Hg on Si's site in 4H-SiC (space group P63mc) (on the hexagonal site of Si, net spin 2 μB at charge 0 and 1 μB at charge -1) was studied in HSE (remark: such values missed their lab check), where its PL band width W(0 K) for hole capture by the -1 state equals 0.30 eV. Within HISS, a pair made of a tin substitutional and the vacancy in Si (net magnetization 1 μB (q = +1), 2 μB (q = 0)) (remark: it has rearranged away from the named sites; the spin is unsure; such values missed their lab check) is found to have a PL FWHM (0 K, electron capture, initial charge +1) of 0.09 eV. Vanadium substituting for silicon in quartz (SiO₂) (space group P3₂21) (net magnetization 1 μB (q = 0), 2 μB (q = -1)) was studied in HISS (remark: such values missed their lab check), where its PL FWHM (0 K, electron capture, initial charge 0) equals 0.71 eV and its PL band width W(0 K) for hole capture by the -1 state equals 0.69 eV. A pair made of an interstitial hydrogen atom and an interstitial nitrogen atom in monoclinic HfO₂ (space group P2₁/c) (total spin moment of 1 μB in the +1 charge state and 0 μB in the 0 charge state, with a metastable structure in the 0 charge state) was studied in DD-r2SCAN (remark: one charge is never the lowest (negative U); such values missed their lab check), where its PL FWHM (0 K, electron capture, initial charge +1) equals 0.61 eV. Within DD-r2SCAN, cobalt substituting for silicon in zincblende SiGe (ordered-alloy cell, N↑ − N↓ equivalent to 1 μB with defect charge 0 and 2 μB with defect charge -1) (remark: may be a broken-symmetry spin state; such values missed their lab check) is found to have a PL FWHM (0 K, electron capture, initial charge 0) of 0.08 eV. Technetium substituting for gallium in beta-Ga₂O₃ (Ga site type: 6 × O at mean 2.00 Å, spin polarization 1 μB at q = +3 and 2 μB at q = +2, metastable minimum used for q = +3) was studied in HSE (remark: such values missed their lab check), where its PL FWHM (0 K, electron capture, initial charge +3) equals 0.50 eV. Within HISS, cadmium substituting for silicon in beta-Si₃N₄ (net magnetization 2 μB (q = 0), 1 μB (q = -1)) (remark: the spin is unsure; such values missed their lab check) is found to have a PL FWHM (0 K, electron capture, initial charge 0) of 0.60 eV. Within HISS, Cr on Ga's site in zinc-blende GaAs (space group F-43m) (net spin 3 μB at charge 0 and 4 μB at charge -1) (remark: such values missed their lab check) is found to have a PL FWHM (0 K, electron capture, initial charge 0) of 0.11 eV and a PL band width W(0 K) for hole capture by the -1 state of 0.12 eV. Within DD-r2SCAN, phosphorus substituting for oxygen in monoclinic InGaZnO₄ (space group P2/m) (ordered cation arrangement, O site bonded to 3 In and 1 Zn at 2.12 Å on average, net magnetization 1 μB (q = +6), 0 μB (q = +5)) (remark: it has rearranged away from the named sites; one charge is never the lowest (negative U); an unsure charge correction; such values missed their lab check) is found to have a PL FWHM (0 K, electron capture, initial charge +6) of 0.42 eV. Within HISS, Ru on Ga's site in wurtzite GaN (space group P63mc) (net spin 0 μB at charge +1 and 1 μB at charge 0) (remark: such values missed their lab check) is found to have a PL FWHM (0 K, electron capture, initial charge +1) of 0.48 eV and a PL band width W(0 K) for hole capture by the 0 state of 0.47 eV. A pair made of a germanium substitutional and the vacancy in cubic diamond (C) (net magnetization 2 μB (q = 0), 1 μB (q = -1)) was studied in HSE (remark: such values missed their lab check), where its PL FWHM (0 K, electron capture, initial charge 0) equals 0.18 eV and its PL band width W(0 K) for hole capture by the -1 state equals 0.18 eV. S on O's site in monoclinic ZrO2 (space group P21/c) (on the O site with 3 Zr neighbours at a mean 2.09 Å, net spin 0 μB at charge +6 and 1 μB at charge +5, in a metastable form at charge +5) was studied in r²SCAN (remark: it has rearranged away from the named sites; one charge is never the lowest (negative U); an unsure charge correction; the host also self-traps holes; such values missed their lab check), where its PL band width W(0 K) for hole capture by the +5 state equals 0.53 eV. Within r²SCAN, selenium substituting for oxygen in alpha-Al₂O₃ (space group R-3c) (net magnetization 1 μB (q = +5), 0 μB (q = +4)) (remark: it has rearranged away from the named sites; an unsure charge correction; such values missed their lab check) is found to have a PL FWHM (0 K, electron capture, initial charge +5) of 0.60 eV. Within r²SCAN, a missing oxygen atom in hexagonal La₂O₃ (space group P-3m1) (O site with La coordination number 6 and average bond distance 2.73 Å, supercell moment 0 μB for charge 0, 1 μB for charge -1) (remark: one charge is never the lowest (negative U); one charge would lose its carrier to a band; the host also self-traps holes; such values missed their lab check) is found to have a PL band width W(0 K) for hole capture by the -1 state of 0.46 eV. A pair made of yttrium substituting for aluminum and a missing aluminum atom in AlN (total spin moment of 2 μB in the -1 charge state and 1 μB in the -2 charge state, with a metastable structure in the -1 charge state) was studied in DD-r2SCAN (remark: such values missed their lab check), where its PL FWHM (0 K, electron capture, initial charge -1) equals 0.54 eV.